Calculated properties

When a W atom (bonded to 2 O at 1.96 to 2.54 Å and 8 W at 2.68 to 3.30 Å; in the electrode's outer plane that the polarization points towards) in a stack of orthorhombic Hf0.5Zr0.5O2 between W(001) electrodes with 6.0 more O per nm² is calculated with PBEsol ΔSCF on r2SCAN geometries (remark: atoms' shifts narrowly missed their lab check; one small model of the interface; the stack has a lower, rebuilt form), the binding energy of the tungsten 4f7/2 core level from the Fermi energy, calibrated using one experimental line is 31.30 eV, the ΔBE (W 4f, vs. electrode-interior mean) is 0.25 eV, the initial-state ΔBE(W 4f) vs. mean line in the electrode interior is 0.44 eV and the final-state contribution to the W 4f core-level shift relative to the mean line inside the electrode is -0.19 eV.

We ran r2SCAN+rVV10 on BuSH adsorbed on 4H-SiC(0001), with one OH on each top Si atom (coverage 1.02 per nm², intact) (remark: not checked against measurements; an idealized termination) and found that its adsorption energy (negative if bound) is -0.54 eV.

When the reaction Al(CH3)2F* → Al(CH3)F* + CH3* on Al-terminated RuAl(100) is calculated with optB88-vdW//rev-vdW-DF2 (remark: this method puts whole depositions too far uphill), the energy of reaction with all species adsorbed separately is 0.43 eV.

We ran LDA on wurtzite GaN alloyed with Mg and Nb at 8.33% and 4.17% of the cation sites, respectively (unstressed, disorder represented by a single Ga42Mg4Nb2N48 quasirandom cell) (remark: not checked against measurements) and found that its cell length a is 3.179 angstrom and its unit-cell dimension along the c axis is 5.156 angstrom.

We ran r²SCAN on a fluorine–tin defect pair (FO–SnHf) in monoclinic HfO2 (P2_1/c, no. 14) (q = -1, 3-fold coordinated O site, host O–Hf bond lengths 2.04–2.14 Å) and found that its Bader effective charge of an individual O atom at a distance of 5.0 Å from the defect center is -1.29 e.

When a full inhibitor layer of (dimethylamino)trimethylsilane (bound by SiMe3(NMe2) → SiC3H9* + C2H6N*, opening a bond of the surface) on amorphous SiO2 with 4.1 F per nm² (1.45 nm² cell, 0.7 molecules per nm²) is calculated with r2SCAN+rVV10 (remark: one more molecule would fit; one patch of a glass that a learned potential made; sensitive to the site; the slab has a lower form; this layer may not form), the covered area fraction (van der Waals spheres) is 0.35, the diameter of the largest opening between the molecules is 6.2 angstrom and the mean molecular height above the surface, measured to the topmost atom is 2.3 angstrom.

We ran PBE0-D3(BJ)//ωB97X-D3(BJ) on the gas-phase dissociative ionization e⁻ + TiCpH → TiH⁺ + Cp + 2 e⁻ (remark: not checked against measurements) and found that its thermochemical threshold at 0 K is 10.96 eV.

When the nitrogen recoil atom in Si3N4 (β-Si3N4 structure type, one 17.2 eV recoil event along [-0.01 0.26 -0.26 -1] from a site on a threefold rotation axis with 3-fold silicon coordination, directed 64° away from a bonded neighbour, nitrogen atom 2.4 Å ahead lying 1.5 Å off the initial line of flight, 182-atom supercell at 0 K) is calculated with r²SCAN (remark: not checked against measurements), the highest potential energy of any trajectory frame, referenced to the ideal crystal is 14.27 eV.